Computed values

## rhombohedral TaTiC in R3m, lattice fixed to that of ZrTiC
DFT-PBEsol results
near-Fermi-level density of states (DOS, window half-width ≈ 0.2 eV): 0.717 states/eV per atom
mean Fermi velocity ⟨v_F⟩: 3.519 10⁵ m/s

## TiMoN in P3m1
RPBE results
near-Fermi-level density of states (DOS, window half-width ≈ 0.2 eV): 0.434 states/eV per atom
mean Fermi velocity ⟨v_F⟩: 4.656 10⁵ m/s

## RuRhNiAl3 in P4mm
DFT-PBEsol results
near-Fermi-level density of states (DOS, window half-width ≈ 0.2 eV): 0.264 states/eV per atom
VRH shear modulus G: 112.3 GPa
Hill Young's modulus E_H: 283.7 GPa
elastic constant C11: 320.0 GPa
elastic constant C12: 142.6 GPa
elastic constant C13: 128.8 GPa

## Ti2CGe MAX phase, -0.75% axial strain in the [0001] direction
DFT-r2SCAN results
near-Fermi-level density of states (DOS, window half-width ≈ 0.2 eV): 0.390 states/eV per atom
energy difference ΔE with respect to the unstrained lattice: 0.633 meV/atom
uniaxial stress (tension positive): -2.043 GPa